Simulation summary

Task: estimate the HSE06 on r2SCAN+rVV10 geometries result for La,Ga-codoped polar orthorhombic (Pca2_1) ZrO2 with La on 3.12% and Ga on 3.12% of the cation sites and compensating vacancies on 1.56% of the O sites (zero external stress, single Zr30LaGaO63 SQS cell, concerted ferroelectric switching via tetragonal geometry) (remark: not checked against measurements).
Answer: switching barrier E_b 19.1 meV per formula unit

Task: estimate the binary-encounter-Bethe (BEB) theory on Hartree-Fock orbitals with an ωB97M-V threshold result for gaseous ZnMe(Me-amd) (name: (N,N'-dimethylacetamidinato)(methyl)zinc) (remark: not checked against measurements).
Answer: total electron impact ionisation cross-section at 50 eV 18.4 Å², total electron impact ionisation cross-section at 70 eV 19.7 Å², total electron impact ionisation cross-section at 100 eV 19.5 Å², total electron impact ionisation cross-section at 200 eV 16.0 Å², total electron impact ionisation cross-section at 500 eV 9.74 Å² and total electron impact ionisation cross-section at 1000 eV 6.04 Å²

Task: estimate the r2SCAN+rVV10 result for the P21/c monoclinic phase of Hf0.5Zr0.5O2 with La dopants at 6.25% of cation sites and charge-neutralizing O vacancies at 1.56% of sites (epitaxial constraint: polar phase (001), biaxial strain 0%, orientation of lowest energy for this phase, 1 SQS, Hf15Zr15La2O63).
Answer: mean La charge state from Bader partitioning, positive for electron loss 2.13 e, mean Hf charge state from Bader partitioning, positive for electron loss 2.72 e, mean Zr charge state from Bader partitioning, positive for electron loss 2.68 e and mean O charge state from Bader partitioning, positive for electron loss -1.35 e

Q: What does transition-state theory on r2SCAN+rVV10 give for the reaction HfCpCl3 → Hf(C5H5)Cl2* + Cl* (HfCpCl3 = trichloro(cyclopentadienyl)hafnium) on hydroxylated m-ZrO2(-111) surface (4.5 bridging OH/nm²) (1.33 nm² periodic slab, gas held at 10 Pa) (remark: this method missed its lab check on sticking probabilities; includes a rearrangement of the surface)?
A: The Arrhenius activation energy for reaction from the adsorbed state (250 °C) is 0.80 eV, the log10 of the frequency factor for reaction of the adsorbed molecule in s⁻¹ at 250 °C is 12.3, the decadic logarithm of the rate coefficient in s⁻¹ for reaction out of the adsorbed state at 250 °C is 4.6 and the log10(forward TOF / s⁻¹) at 250 °C, without the back reaction is 4.0.

Task: estimate the r2SCAN+rVV10//rev-vdW-DF2 result for dissociation of adsorbed CH3CH(CH3)OH into CH3CH(CH3)O* and H* on Si-terminated C54 TiSi2(111) (remark: the same calculation in rev-vdW-DF2 missed its lab check).
Answer: activation energy (E_a) relative to the adsorbed reactant state 0.44 eV and transition-state energy referenced to the vapour-phase reactant -0.13 eV

Task: estimate the scalar-relativistic CCSD(T) result for a system of two uncharged Zn atoms in free space (ΔE = E_pair − ΣE_atom, lowest electronic state identified) (remark: not checked against measurements).
Answer: interaction energy at a separation of 2.4 Å 0.435 eV, interaction energy at a separation of 2.6 Å 0.219 eV and interaction energy at a separation of 2.8 Å 0.107 eV

Q: What does PBEsol ΔSCF on r2SCAN+rVV10 geometries give for a C atom (in C12H33N4Ti; bonded to 2 H, N and C; C-N 1.49 Å, C-C 1.52 Å) of reacted Ti(NEtMe)4 (turned into C12H33N4Ti (with H from the slab, on O)) on (101)-oriented α-cristobalite SiO2 with a single-silanol surface concentration of 4.9 × 10¹⁴ cm⁻² (at a coverage of 0.61/nm²) (remark: its lab check passed, but had no case like this; other products may be lower)?
A: The C 1s XPS peak position on a binding-energy scale zeroed at the adsorbate-free surface's vacuum level and calibrated with one measured line is 291.27 eV.

Task: estimate the r2SCAN result for ruthenium monoaluminide (RuAl) (Pm-3m, No. 221) (under equibiaxial tensile strain in the (111) plane, relaxed along the normal) (remark: run without spin, though a magnetic state lies lower at the highest stress).
Answer: min. phonon freq. (6% biaxial strain, small-supercell q-points, excl. Γ acoustic modes, imaginary if < 0) 1.53 THz and min. phonon freq. (8% biaxial strain, small-supercell q-points, excl. Γ acoustic modes, imaginary if < 0) 1.10 THz

Task: estimate the PBE0-D3(BJ)/SMD//B3LYP-D4 result for the aqueous oxidation of the Si-Si bond of SiH2(OH)-SiH2PH2 (a cluster model of phosphorus-doped silicon) by H2O2 (3 additional explicit water molecules, 1 M etchant, stepwise oxidation) (remark: this method missed its lab check; the change with temperature is unreliable).
Answer: base-10 logarithm of the per-bond Eyring rate in s⁻¹ at 80 °C and an etchant concentration of 1 mol L⁻¹ -0.5

Task: estimate the ωB97M-V//ωB97X-D3(BJ) result for the gas-phase dissociative ionization e⁻ + SiHFCl → SiFCl + H⁺ + 2 e⁻ (remark: not checked against measurements).
Answer: minimum energy thermochemically required for the reaction at 0 K 15.16 eV

Task: estimate the r2SCAN ΔSCF on r2SCAN+rVV10 geometries result for a C atom (bonded to N and 3 C) of intact adsorbed tBuNH2 on bare NiAl(110) (coverage 1.08 per nm²) (remark: its lab check passed, but had no case like this; the hole is probably overscreened in this small cell).
Answer: C 1s BE (vs. E_F, one-point calibration to experiment) 286.72 eV

Q: What does RPBE ΔSCF on r2SCAN+rVV10 geometries give for an O atom (in C9H9O3Ru; bonded to C; O-C 1.17 Å; one of 2 alike) of the adsorbed product of the step Ru(dmbd)(CO)3 → C9H9O3Ru* + H* (Ru(dmbd)(CO)3 dissociates at a C-H bond of one of the diene's methyls; dmbd = 2,3-dimethylbutadiene) on bare Pt(111) slab (at a coverage of 0.94/nm²) (remark: its lab check passed, but had no case like this; the program warned about the relaxation's electronic state; the product may have lower forms)?
A: The O 1s BE (vs. E_F, one-point calibration to experiment) is 531.12 eV.

Task: estimate the PBEsol on rescaled r2SCAN geometries (VASP) result for substitutional Ca on the Ga site at the (111) extrinsic stacking fault in gallium monoarsenide (GaAs) (F-43m, No. 216) (charge state -1, relative to its bulk site on the lower-energy side of the polar fault) (remark: not checked against measurements; uncertain by about 0.005 eV from the potential step across the fault).
Answer: relative defect energy ΔE at a cubic (k) site 1.2 Å from the fault mid-plane towards the anion-polar face -0.094 eV, segregation energy in a hexagonally stacked layer 2.0 Å from the fault centre towards the cation face -0.065 eV and site energy at 5.3 Å from the fault center toward the cation face (cubic stacking) -0.097 eV

Task: estimate the harmonic transition-state theory on RPBE//rev-vdW-DF2 result for the surface reaction NbI5_ads + H_ads → NbI4_ads + HI_ads on Si-terminated NbSi2(10-12) (remark: further bonds break past the saddle).
Answer: lg(k_f/s⁻¹) at 200 °C, site-normalised, unit coverages -2.0, lg(k_f/s⁻¹) at 300 °C, site-normalised, unit coverages 0.7 and lg(k_f/s⁻¹) at 400 °C, site-normalised, unit coverages 2.6

Q: What does r2SCAN+rVV10 give for titanium-doped ZrO2, monoclinic P21/c polymorph, 6.25% cation-site doping (epitaxial constraint: polar phase (001), biaxial strain +1%, orientation of lowest energy for this phase, 1 SQS, Zr30Ti2O64)?
A: The angle between the a and c axes of the monoclinic cell (β) is 99.0 degrees, the cell volume normalised by the number of cation sites is 34.86 Å³ and the average in-plane stress (positive = tensile, negative = compressive) is 3.8 GPa.

Q: What does r2SCAN+rVV10 give for a surface Rh atom (bonded to 9 Rh, and to C of the adsorbate; 0.2 Å above the adsorbate-free surface's top heavy atom; one of 2 alike) beside intact adsorbed aniline on bare Rh(111) slab (at a coverage of 1.01/nm²)?
A: The Rh-Rh bond length (min) is 2.68 Å, the longest Rh–Rh bond is 2.76 Å and the Rh–C bond length to the adsorbate is 2.20 Å.